DFT results

rigid-ion Morse (force field) gives GeSi3O8 in Immm a lowest zone-center optical phonon frequency (negative if imaginary) of 182.2 cm^-1. GGA-PBEsol gives TiSiC2 in P3m1 (+0.5% uniaxial strain along [0001]) a lowest zone-center optical phonon frequency (negative if imaginary) of 198.5 cm^-1. Buckingham (force field) gives rutile (TiO2) (+0.75% biaxial strain in the (001) plane) a lowest zone-center optical phonon frequency (negative if imaginary) of 155.9 cm^-1. SevenNet-0 (machine-learned potential) predicts that trigonal Mn3Co2Ni in P-3m1 has a lowest zone-center optical phonon frequency (negative if imaginary) of 77.86 cm^-1. MACE-MPA-0 (machine-learned potential) gives orthorhombic TiSi2O6 in C222 a lowest zone-center optical phonon frequency (negative if imaginary) of -53.32 cm^-1. SevenNet-l3i5 (machine-learned potential) predicts that tetragonal Pb2AlTaO6 in P4/mmm has a lowest zone-center optical phonon frequency (negative if imaginary) of 20.30 cm^-1. WC predicts that a sheet of GeSb2Te4 has a lowest zone-center optical phonon frequency (negative if imaginary) of 33.15 cm^-1. GGA-PBEsol predicts that orthorhombic Ag5NS4Cl2 in Amm2 has a lowest zone-center optical phonon frequency (negative if imaginary) of 33.88 cm^-1. PET-OMAD-S+D3(BJ) (machine-learned potential) gives trigonal Cd2AsCl in P3m1 (+1.2% biaxial strain in the (0001) plane) (remark: doubtful: it relaxed to a cell whose proportions differ from the given one's by over 8%) a lowest zone-center optical phonon frequency (negative if imaginary) of 19.86 cm^-1. MACE-MPA-0 (machine-learned potential) gives orthorhombic CoIrPAs in Pmm2 a lowest zone-center optical phonon frequency (negative if imaginary) of -120.6 cm^-1. MACE-MPA-0 (machine-learned potential) gives CuPt-ordered InGaAs2 in R3m (-1% biaxial strain in the (0001) plane) a lowest zone-center optical phonon frequency (negative if imaginary) of 47.23 cm^-1. DFT-LDA predicts that orthorhombic Zn3SeTe2 in Imm2 has a lowest zone-center optical phonon frequency (negative if imaginary) of 48.57 cm^-1. GFN1-xTB (tight binding) predicts that tetragonal AgI (remark: doubtful: it relaxed to a cell whose proportions differ from the given one's by over 8%) has a lowest zone-center optical phonon frequency (negative if imaginary) of -27.84 cm^-1. PET-OMat-S (machine-learned potential) gives an atomically thin sheet of ScInSe2Te a lowest zone-center optical phonon frequency (negative if imaginary) of -35.92 cm^-1. GGA-PBEsol predicts that tetragonal Cs2TaNbO6 in P4/mmm has a lowest zone-center optical phonon frequency (negative if imaginary) of -341.4 cm^-1, a mean electronic dielectric constant ε_∞ of 7.050 and a n_avg (long-wavelength limit, mean over directions) of 2.655. PET-OMat-S (machine-learned potential) predicts that cubic CsKMoF6 in F-43m has a lowest zone-center optical phonon frequency (negative if imaginary) of -47.89 cm^-1. PET-OMat-S (machine-learned potential) gives trigonal Al2NP in P3m1 a lowest zone-center optical phonon frequency (negative if imaginary) of 149.5 cm^-1. PET-OMAD-S (machine-learned potential) gives beta-Sn in I41/amd (-2.4% uniaxial strain along [110]) a lowest zone-center optical phonon frequency (negative if imaginary) of 40.90 cm^-1. MACE-MPA-0 (machine-learned potential) gives rhombohedral ZrTaNb2N4 in R-3m a lowest zone-center optical phonon frequency (negative if imaginary) of -48.86 cm^-1. GGA-PBE predicts that cubic LiOsCa2O6 in Fm-3m has a lowest zone-center optical phonon frequency (negative if imaginary) of -194.2 cm^-1. MACE-MPA-0 (machine-learned potential) gives a sheet of C (+1% uniaxial strain in its plane, at right angles to a shortest lattice vector, other dimensions held) a lowest zone-center optical phonon frequency (negative if imaginary) of 713.5 cm^-1. GFN1-xTB (tight binding) predicts that hcp Ag in P63/mmc has a lowest zone-center optical phonon frequency (negative if imaginary) of 64.15 cm^-1. SevenNet-0 (machine-learned potential) predicts that trigonal Sc2GaN3 in P-3m1 has a lowest zone-center optical phonon frequency (negative if imaginary) of 98.01 cm^-1. Experiment gives Si2N2O (Cmc21) a refractive index of 1.74 (sinoite, at 589 nm, least principal value). DFT-LDA predicts that sinoite (Si2N2O) has a lowest zone-center optical phonon frequency (negative if imaginary) of 175.5 cm^-1, a mean electronic dielectric constant ε_∞ of 3.367 and a n_avg (long-wavelength limit, mean over directions) of 1.835.